Mg4ZnSe5 in Cmc21 was studied in r2SCAN, where its density equals 3.62 g/cm³, its energy above competing phases equals 7 meV/atom and its cohesive energy equals 3.44 eV/atom.

Within r2SCAN, cubic Hf7Pd16AgSn8 in #225 is found to have a density of 11.84 g/cm³, an energy above competing phases of 50 meV/atom, a cohesive energy of 5.03 eV/atom and a states at Fermi level of 0.31 per eV per atom.

rhombohedral Pd4Au3 in #166 was studied in r2SCAN, where its density equals 14.99 g/cm³, its energy above competing phases equals 82 meV/atom, its cohesive energy equals 3.82 eV/atom and its states at Fermi level equals 0.90 per eV per atom.

Within r2SCAN, gamma-Cu3SbS3 is found to have a density of 5.06 g/cm³, an energy above competing phases of 39 meV/atom and a cohesive energy of 3.57 eV/atom. Measurements on Cu3SbS3 (skinnerite, monoclinic, P21/c) find a density of 5.07 g/cm³ (single crystal).

monoclinic PtSe4 in #14 was studied in r2SCAN+rVV10, where its density equals 7.44 g/cm³, its energy above competing phases equals 64 meV/atom, its cohesive energy equals 3.56 eV/atom and its states at Fermi level equals 0.21 per eV per atom.

Within r2SCAN, tetragonal MgIn2Te4 (magnesium indium telluride) in #82 is found to have a density of 5.01 g/cm³, an energy above competing phases of -11 meV/atom and a cohesive energy of 2.87 eV/atom. As measured, MgIn2Te4 (β-Cu2HgI4 type, I-42m) has a density of 5.39 g/cm³.

hexagonal ScFe3Si2 in #191 was studied in r2SCAN, where its density equals 5.54 g/cm³, its energy above competing phases equals 6 meV/atom, its cohesive energy equals 5.03 eV/atom and its states at Fermi level equals 0.17 per eV per atom.

Within r2SCAN+rVV10, tetragonal Rb2SnTe5 in #140 is found to have a density of 5.28 g/cm³, an energy above competing phases of -25 meV/atom and a cohesive energy of 2.87 eV/atom. Measurements on Rb2SnTe5 (tetragonal) find a density of 5.31 g/cm³ (X-ray density).

Within r2SCAN, monoclinic KSn2Se4 in #8 is found to have a density of 4.18 g/cm³, an energy above competing phases of -3 meV/atom and a cohesive energy of 3.20 eV/atom. Experimentally, KSn2Se4 (monoclinic) has a density of 4.38 g/cm³ (single crystal, calculated from X-ray cell).

HfPdAu2 in Pmmn was studied in r2SCAN, where its density equals 16.36 g/cm³, its energy above competing phases equals -14 meV/atom, its cohesive energy equals 4.98 eV/atom and its states at Fermi level equals 0.39 per eV per atom.

orthorhombic Sm3Cu4Ge4 in #71 was studied in r2SCAN, where its density equals 8.27 g/cm³, its energy above competing phases equals -2 meV/atom and its states at Fermi level equals 0.20 per eV per atom.

Al in Fm-3m was studied in r2SCAN, where its density equals 2.82 g/cm³, its cohesive energy equals 3.59 eV/atom and its states at Fermi level equals 0.372 per eV per atom. In the lab, it shows a density of 2.702 g/cm³ (fcc, 293 K) and a cohesive energy of 324 kJ/mol (fcc, 0 K).